{"formula": "LaMg7", "sg": "P4/mmm", "xc": "PBEsol", "DOS at E_F [states/eV per atom]": 0.536, "G_Hill [GPa]": 23.45, "isotropic Young's modulus in the Voigt–Reuss–Hill (VRH) scheme [GPa]": 58.17, "elastic constant C11 [GPa]": 76.22, "elastic constant C12 [GPa]": 8.18, "elastic constant C13 [GPa]": 29.47}
{"formula": "rhombohedral cesium germanium chloride", "case": "-0.75% biaxial strain in the (0001) plane", "xc": "SevenNet-l3i5 (machine-learned potential)", "strain energy [meV/atom]": 0.204, "average in-plane stress (tensile positive) [GPa]": -0.127}
{"formula": "AlS4Ti2", "sg": "Fd-3m", "case": "at 9 GPa", "xc": "GFN1-xTB (tight binding)", "electronic DOS in a window of about ±0.4 eV centered on the Fermi energy [states/eV per atom]": 1.737}
{"formula": "In3Ga5Se6S2", "sg": "P3m1", "xc": "r2SCAN+D3(BJ)", "ΔE_f [eV/atom]": -0.68}
{"formula": "CdNiPt2", "sg": "C2/m", "case": "+0.5% biaxial strain in the (010) plane", "xc": "MACE-MPA-0 (machine-learned potential)", "strain energy [meV/atom]": 0.598, "average in-plane stress (tensile positive) [GPa]": 1.242}
{"formula": "KLaTe2", "sg": "R-3m", "case": "-2% uniaxial strain along [1-100]", "xc": "PBEsol", "stress along the uniaxial loading direction (positive for tension) [GPa]": -0.756}
{"formula": "zirconium tetrachloride", "sg": "P2/c", "xc": "GLLB-SC", "calculated electronic band gap [eV]": 5.98}
{"formula": "hexagonal Ni2In", "sg": "P63/mmc", "case": "at 6 GPa", "xc": "r2SCAN", "ΔV/V [%]": -3.478}
{"formula": "SiO2", "sg": "P6222", "case": "+1.2% biaxial strain in the (10-10) plane", "xc": "optB88-vdW", "calculated electronic band gap [eV]": 5.60, "lab value": "unstrained SiO2 (phase not stated): band gap 9.0 eV (300 K)"}
{"formula": "Ga2N5Sc2Y", "sg": "Imm2", "case": "-0.8% uniaxial strain along [001]", "xc": "r2SCAN+D3(BJ)", "volume per atom [Å³/atom]": 11.2}
{"formula": "AlB2-type YB2", "sg": "P6/mmm", "case": "-2% uniaxial strain along [11-20]", "xc": "PBEsol", "remark": "without LO-TO splitting", "highest Γ-point phonon frequency [cm⁻¹]": 659}
{"formula": "Br2Cl2W", "sg": "Cm", "case": "at 3 GPa", "xc": "PBE+D3(BJ)", "length of lattice vector a [Å]": 11.46, "b [Å]": 6.546, "unit-cell parameter c [Å]": 8.108, "mass density [g cm⁻³]": 6.077, "average nearest-neighbor distance [Å]": 2.405, "⟨d_NN⟩ (W site, 7-fold coordination) [Å]": 2.484}